Crystal; Space group; System; Theory; Result
SnSi3; #12; (110)-oriented surface, 7.7 Å film, hydrogen-capped; r2SCAN; calculated smallest direct gap 2.562 eV
calcite CaCO3; R-3c; neutral C vacancy, 40-atom cell; r2SCAN; "total magnetic moment per cell 3.997 Bohr magnetons; highest spin magnetic moment among all atomic sites 1.095 Bohr magnetons"